Computed values

formula  space group  case  lab value  theory  remark  result
KSnSb (potassium tin antimonide)  P63mc  -  -  r²SCAN+rVV10 and r²SCAN  -  max. thickness-shear k² 0.7 %; thin-film piezo coefficient e31f (max.) 0.19 C/m²; largest piezoelectric energy harvesting (PEH) figure of merit 0.46 GPa
BaMnAsF  P4/nmm  at 300 K  -  r2SCAN  -  κ_lat (a axis) 7.2 W/mK; κ_L along b 7.2 W/mK; κ_lat (c axis) 4.2 W/mK
GeV4S8  F-43m  -  -  r²SCAN+U and PBEsol+U  signs depend on the cell's orientation  piezoelectric strain coefficient d34 0.9 pC/N; piezoelectric strain coefficient d36 -3.2 pC/N
LaMgAl11O19  P63mc  -  -  r2SCAN  -  position of the strongest infrared absorption band 431 1/cm; intensity of the strongest IR band 3358 km/mol; sum of infrared (IR) band intensities 25059 km/mol; frequency of the highest polar LO mode 887 1/cm
Rb3TiF7 (rubidium titanium fluoride)  P4/mbm  electrons  -  HSE06+SOC  The electrons are so heavy that they may hop rather than move in bands, which the calculation assumes  S at carrier concentration 1e+18 cm⁻³ and T = 600 K -883 μV K⁻¹; S at carrier concentration 1e+19 cm⁻³ and T = 600 K -684 μV K⁻¹; S at carrier concentration 1e+20 cm⁻³ and T = 600 K -486 μV K⁻¹; S at carrier concentration 1e+21 cm⁻³ and T = 600 K -286 μV K⁻¹
chalcopyrite-ordered InGaAs2  -  As 3d core level, reference: arsenic, in space group 166  -  r2SCAN  -  BE relative to the VBM 40.31 eV; BE shift -1.39 eV; ΔBE (initial-state contribution) -1.61 eV; final-state contribution to the CLS 0.22 eV
CaF2 (calcium fluoride)  Fm-3m  300 K  thermal conductivity = 10 W/(m K) (fluorite, 273 K)  r2SCAN  -  lattice heat conductivity 11 W/mK; isotopically pure lattice thermal conductivity 11 W/mK; κ_ph with boundary scattering for 100 nm grains 8.8 W/mK; lattice heat diffusivity 4.1 mm²/s; isochoric heat capacity per unit volume 2.70 MJ/(m³ K); heat-capacity-weighted anharmonic linewidth-to-frequency ratio in percent 2.6
CsAlF4·2H2O  C2/c  holes  -  r²SCAN+SOC  The holes are so heavy that they may hop rather than move in bands, which the calculation assumes  S at carrier concentration 1e+18 cm⁻³ and T = 900 K 862 μV K⁻¹; S at carrier concentration 1e+19 cm⁻³ and T = 900 K 664 μV K⁻¹; S at carrier concentration 1e+20 cm⁻³ and T = 900 K 465 μV K⁻¹; S at carrier concentration 1e+21 cm⁻³ and T = 900 K 268 μV K⁻¹
SrWON2  P1  -  -  r2SCAN  -  optical dielectric constant 8.56; ε_ionic 39.8; real part of the refractive index 2.93; Δn 0.364; below-bandgap Fresnel reflectance 0.241; high-frequency polarizability α_∞ 11.0 Å³ per formula unit
CdTe (cadmium telluride)  P6422  electrons  -  HSE06+SOC  -  S at carrier concentration 1e+18 cm⁻³ and T = 900 K -313 μV K⁻¹; S at carrier concentration 1e+19 cm⁻³ and T = 900 K -144 μV K⁻¹
CaNiGe2 (calcium nickel germanide)  Cmcm  -  -  r2SCAN  -  temperature coefficient of resistance (TCR) at 300 K 0.36 % per K; resistivity ρ at T = 77 K 3.8 μΩ-cm; resistivity of a 8 nm nanowire along the most favorable of the three axes at 300 K 28 μΩ-cm; current-weighted MFP at 300 K 6.4 nm; τ_Drude (300 K) 9.4 fs; carrier thermal conductivity at 300 K according to the Wiedemann–Franz law 33 W/mK
MgGa2Te4 (magnesium gallium telluride)  I-4  electrons  -  HSE06+SOC  -  S at carrier concentration 1e+18 cm⁻³ and T = 900 K -658 μV K⁻¹; S at carrier concentration 1e+19 cm⁻³ and T = 900 K -461 μV K⁻¹; S at carrier concentration 1e+20 cm⁻³ and T = 900 K -275 μV K⁻¹; S at carrier concentration 1e+21 cm⁻³ and T = 900 K -130 μV K⁻¹